a-InGaZnO₄ (cooling rate 3 K/ps), O atom (bonded to 1 Ga and 3 Zn; 3.46 Å from the defect) at an O vacancy holding two H (charge +2; as one H on metal and a hydroxyl; the missing O was bonded to 2 In and 1 Zn; nearest metals In at 2.1 Å, Zn at 2.1 Å, In at 2.2 Å, Ga at 2.9 Å and Zn at 3.4 Å); LAK on r2SCAN geometries (remark: such values missed their lab check; a learned potential made the glass; the sign means little, as η is near 1); quadrupole coupling C_Q of ¹⁷O: 3.53 MHz
non-crystalline Al₂O₃ with 7.2 surface OH groups per square nanometer, reaction [C4H9O3P]H* + HfCl4 → [C4H9O3P]HfCl3* + HCl at a full inhibitor layer of butylphosphonic acid (bound by BuPO3H2 + OH* → PC4H10O3* + H2O; 5.4 per nm²), less one molecule per cell,, 1.11 nm² supercell; r2SCAN+rVV10 (remark: one patch of a glass that a learned potential made; the reference layer relaxed to a lower form; the slab has a lower form); reacting H-Cl distance at the transition state: 1.39 Å; reacting Hf-O distance at the transition state: 2.03 Å; reacting O-H distance at the transition state: 1.51 Å; reacting Hf-Cl distance at the transition state: 2.77 Å